DFT results

When Ir29PtAl6 [Cmmm] is calculated with HISS, the density of electronic states g(E) within roughly 0.4 eV on either side of the Fermi level is 0.556 states/eV per atom. We ran WC on a (110)-oriented surface of BaScTe₃ [C2/m] (film 11.0 angstroms in thickness) and found that its ionisation energy is 3.94 eV. We ran DFT (PBEsol) on a (001)-oriented surface of Cu₂SSeTeZr [C2/m] (film 21.1 angstroms in thickness) and found that its surface energy σ is 0.43 J/m². When the (110) surface of SnGe2Se2Te [Cmc21] (5.7 Å film) is calculated with HSEsol (remark: doubtful: it includes the strain energy of another functional's geometry), the surface energy σ is 0.11 J/m². We ran r²SCAN+SOC on a neutral interstitial boron atom (Bᵢ) in Ru₆TaW [P4/mmm] (32 atoms per supercell) and found that its density of electronic states g(E) within roughly 0.4 eV on either side of the Fermi level is 0.867 states/eV per atom. We ran r2SCAN meta-GGA on boron at the germanium position (B_Ge) in ordered Ge₀.₅Si₀.₅O₂ [Cm] (16.7% B doping) and found that its a-axis lattice constant is 9.710 Å, its unit cell dimension b is 10.08 Å, its lattice parameter c is 5.041 Å, its average distance from the impurity site to the 4 nearest atoms is 1.462 Å and its change in cell volume per atom is -4.420 %. We ran r2SCAN meta-GGA on nickel at the iron position (Ni_Fe) (12-fold site) in Fe₅GaP [P4/mmm] (1/20 substitution) and found that its a-axis lattice constant is 3.648 Å, its lattice parameter c is 6.474 Å, its average distance from the impurity site to the 12 nearest atoms is 2.573 Å and its change in cell volume per atom is 0.090 %. When Ca₂Cu₃O₅ [Cmmm] is calculated with WC, the volume is 11.7 Å3/atom. We ran HISS on cobalt at the iron position (Co_Fe) (site 1 of 2) in AlFe₆Ge [P6̄m2] (1/18 substitution) and found that its density of electronic states g(E) within roughly 0.4 eV on either side of the Fermi level is 0.287 states/eV per atom, its DOS spin polarization near E_F is -18.34 %, its net spin magnetization integrated over the cell is 50.12 μ_B and its maximum local spin moment is 3.097 μ_B. When CoNi₂Si₄V₂ [P3m1] is calculated with HSEsol, the density of electronic states g(E) within roughly 0.4 eV on either side of the Fermi level is 0.304 states/eV per atom, the DOS spin polarization near E_F is -20.51 % and the maximum local spin moment is 1.043 μ_B. We ran DFT (PBEsol) on a (0001) slab of Ge₃N₄ (thickness ≈ 8 Å, As substituted for the outermost N) and found that its electron affinity χ is 4.65 eV. We ran DFT (PBEsol) on a neutral sodium vacancy (V_Na) (site 3 of 3) in FH₄Na₅ [R3̄m] (30 atoms per supercell) and found that its net spin magnetization integrated over the cell is 1 μ_B and its maximum local spin moment is 0.129 μ_B.